Calculated properties

ordered Pb2CdO2Br0.5Cl1.5 (P1, No. 1), biaxial ε∥ = -0.75%, (010) plane
functional: DFT-HSE06
mean electron effective mass: 0.46 electron masses

AuCl4Ga (I-4, No. 82)
functional: WC
mean electron effective mass: 0.45 electron masses

BeHg3S4 (I-42m, No. 121)
functional: GLLB-SC
mean electron effective mass: 0.12 electron masses

C2H6Zn (P2_1/c, No. 14), at p = 2 GPa
functional: HSE12s
mean electron effective mass: 0.94 electron masses